First-principles data

r2SCAN meta-GGA gives calomel (HgCl) (+2% biaxial strain in the (100) plane) (remark: doubtful) a hole mass (harmonic mean over directions) of 1.020 m_e.
GGA-PBE predicts that ScAl₂BAs₄ (space group No. 156) (remark: doubtful: the gap is so narrow that the bands may be inverted) has a hole mass (harmonic mean over directions) of 0.352 m_e.
GGA-PBE gives 6H-SiC (space group P63mc) (+1% biaxial strain in the (10-10) plane) a hole mass (harmonic mean over directions) of 0.652 m_e, an energy relative to the unstrained cell of 3.283 meV/atom and a mean in-plane stress, positive in tension of 5.168 GPa. Measurements on unstrained SiC (6H, P63mc) find a hole mass of 1 m_e (single overall value).
GGA-PBE gives CsLaNb2O7 (space group P4/mmm) (+2% uniaxial strain along [100]) (remark: doubtful) a hole mass (harmonic mean over directions) of 1.639 m_e.
GGA-PBE gives Ge3SiO8 (space group Immm) a hole mass (harmonic mean over directions) of 1.339 m_e.
GGA-PBEsol gives orthorhombic LaScO₃ (space group No. 62) (-1% biaxial strain in the (001) plane) a hole mass (harmonic mean over directions) of 0.989 m_e, an energy relative to the unstrained cell of 2.388 meV/atom and a mean in-plane stress, positive in tension of -2.730 GPa.
GGA-PBEsol predicts that CdMnSe₂ (space group No. 8) (-1.6% biaxial strain in the (010) plane) has a hole mass (harmonic mean over directions) of 0.582 m_e, a largest spin moment on one atom of 4.123 μB, an energy relative to the unstrained cell of 2.575 meV/atom and a mean in-plane stress, positive in tension of -0.951 GPa.
GGA-PBE gives ordered Sc₀.₅Ga₀.₂₅Al₀.₂₅N (space group No. 160) (at 9 GPa) a hole mass (harmonic mean over directions) of 0.671 m_e.
r2SCAN meta-GGA gives KLaSn₂O₆ (space group No. 25) (remark: doubtful) a hole mass (harmonic mean over directions) of 1.918 m_e.
MS2 predicts that NaI (space group Fm-3m) has a hole mass (harmonic mean over directions) of 0.846 m_e.
GGA-PBE predicts that monoclinic Li₂ZrO₃ (space group No. 15) (-0.5% biaxial strain in the (001) plane) (remark: doubtful) has a hole mass (harmonic mean over directions) of 1.484 m_e.
GFN1-xTB (tight binding) gives NaAg₄Br₅ (space group No. 12) (+0.8% biaxial strain in the (001) plane) (remark: doubtful) a hole mass (harmonic mean over directions) of 1.064 m_e.
GGA-PBEsol predicts that YCl3 (space group P63/m) (remark: doubtful) has a hole mass (harmonic mean over directions) of 1.137 m_e.
r2SCAN+rVV10 gives As2Te3 (space group C2/m) (remark: doubtful) a hole mass (harmonic mean over directions) of 0.175 m_e. In experiments on it, the hole mass is 0.5 m_e.
optB88-vdW gives KH₂PO₃S (space group No. 8) a hole mass (harmonic mean over directions) of 6.088 m_e.
SCAN gives Sn₃PtS₈ (space group No. 164) a hole mass (harmonic mean over directions) of 1.758 m_e.
GLLB-SC gives Ag₃LiZn₂S₄ (space group No. 44) (at 5 GPa) a hole mass (harmonic mean over directions) of 0.455 m_e.
r2SCAN meta-GGA predicts that Sc2GeSiO7 (space group Cm) (remark: doubtful) has a hole mass (harmonic mean over directions) of 3.091 m_e.
GGA-PBEsol gives Ga6AlP2As5 (space group R3m) a hole mass (harmonic mean over directions) of 0.138 m_e.
rev-vdW-DF2 gives ordered W₀.₂₅Mo₀.₇₅SeTe (space group No. 6) a hole mass (harmonic mean over directions) of 1.579 m_e.
DFT-LDA predicts that Sc₂LaAlO₆ (space group No. 146) has a hole mass (harmonic mean over directions) of 2.059 m_e.
GGA-PBEsol predicts that a freestanding sheet of GeSb₂Se₂Te₂ (-1.5% biaxial strain in its plane) has a hole mass (harmonic mean over directions) of 0.340 m_e, an energy relative to the unstrained cell of 3.532 meV/atom and a mean in-plane stress, positive in tension of -1.860 N/m.
PBE+U predicts that Ta₃SbO₁₀ (space group No. 6) has a hole mass (harmonic mean over directions) of 2.394 m_e.
revPBE predicts that SrSc2ZrO6 (space group R32) has a hole mass (harmonic mean over directions) of 0.885 m_e.
GFN1-xTB (tight binding) gives ordered W₀.₅Mo₀.₅S₁.₂₅Se₀.₇₅ (space group No. 6) (+2.4% uniaxial strain along [100]) a hole mass (harmonic mean over directions) of 0.955 m_e, an energy relative to the unstrained cell of 4.890 meV/atom and a uniaxial stress, positive in tension of 3.533 GPa.
optB88-vdW gives a freestanding sheet of PdTe₂ (remark: doubtful) a hole mass (harmonic mean over directions) of 0.433 m_e.
GGA-PBE gives GaAl₂PAs₂ (space group No. 119) a hole mass (harmonic mean over directions) of 0.211 m_e.
RPBE predicts that HfZr3O8 (space group Pmm2) (-2.4% uniaxial strain along [010], other dimensions held) (remark: doubtful) has a hole mass (harmonic mean over directions) of 1.181 m_e.
DFT-LDA predicts that AuPTe₂O₈ (space group No. 3) (remark: doubtful) has a hole mass (harmonic mean over directions) of 1.403 m_e.
r2SCAN+D3(BJ) gives ZnGeCl6 (space group R-3) a hole mass (harmonic mean over directions) of 1.012 m_e.
LAK gives KScTi₂O₆ (space group No. 25) a hole mass (harmonic mean over directions) of 2.212 m_e.
r2SCAN meta-GGA predicts that TiSiC₂ (space group No. 160) has a hole mass (harmonic mean over directions) of 1.365 m_e, a shear modulus (Hill average) of 77.55 GPa, a Young's modulus (Hill average) of 204.9 GPa, an elastic constant C11 of 360.3 GPa and an elastic constant C12 of 108.0 GPa.